DFT results

We ran r2SCAN on the CaAg2Se2(11-20) surface in P-3m1 (6.4 Å film) and found that its CBM depth below vacuum is 3.48 eV. When Ca2Hf3O8 in C2/m is calculated with MACE-MPA-0 (machine-learned potential), the Hill shear modulus is 50.22 GPa, the isotropic Young's modulus in the Voigt–Reuss–Hill (VRH) scheme is 132.0 GPa, the νH is 0.314, the longitudinal sound velocity vl (polycrystalline) is 5.298 km/s, the transverse sound velocity vt of the polycrystalline aggregate is 2.757 km/s and the Debye characteristic temperature from elastic data is 377.8 K. We ran PET-MAD-S 1.6 (machine-learned potential) on a neutral Si-on-Sn antisite (next to 1 Si and 3 Sn) in Sn2GeSi in P63mc (32-atom cell, from the pure elements) and found that its energy of formation is -0.12 eV. When the antifluorite Mg2Si(111) surface (11.0 Å film) is calculated with r2SCAN+rVV10, the surface energy σ is 0.78 J/m².